Q: What does PET-OMAD-S (machine-learned potential) give for Hg3Bi2 (space group Pn-3m, cubic)?
A: The average volume per atom is 33.0 Å³ per atom.

Task: estimate the MACE-MPA-0 (machine-learned potential) result for an isolated sheet of SnGeSb4Te8 (+2% biaxial strain in its plane).
Answer: E(ε) − E(0) 4.675 meV atom⁻¹ and mean in-plane stress (σxx + σyy)/2 (negative in compression) 1.529 N/m

Task: estimate the HSE06@PBE result for tetragonal BiOCl (space group P4/nmm, tetragonal) (remark: doubtful: the step to a band edge, which was taken from another method's bands, may not hold here).
Answer: theoretical electronic band gap 3.61 eV
When BiOCl (P4/nmm) is measured, the band gap is 3.46 eV (298 K, indirect, optical absorption).

Q: What does GGA-PBEsol give for an isolated sheet of WS2 (+2% biaxial strain in its plane) (remark: without LO-TO splitting)?
A: The highest optical phonon frequency at Γ is 430 cm^-1.